Simulation summary

bilayer WSSe with the S–S interface (Se–W–S/S–W–Se) and AbA BcB stacking, P = 4 GPa along the layer normal, ABC notation starting at the bottom, uppercase for anion sites; rev-vdW-DF2 (remark: not checked against measurements); electrostatic potential step (vacuum above minus below) -127.4 mV; interlayer shear mode of rigid layers 25.3 cm-1; interlayer breathing mode of rigid layers 44.6 cm-1; splitting of the top two valence bands at K 140 meV; mean electrostatic potential at the upper layer's atoms minus the lower's -126.4 mV